DFT results

We ran DFT-HSE06 on RuPt3Al4 (P4/mmm) and found that its E_form is -1.1 eV/atom.
When ZnGeS3 (R-3) is calculated with revTPSS (remark: doubtful: it includes the strain energy of another functional's geometry), the E_form is -0.3 eV/atom.
We ran r2SCAN+D3(BJ)-ATM on C18H8N4O2 (C2/m) and found that its E_form is -0.1 eV/atom.
We ran SevenNet-0 (machine-learned potential) on In2AgH7 (R-3m) and found that its E_form is 0.4 eV/atom.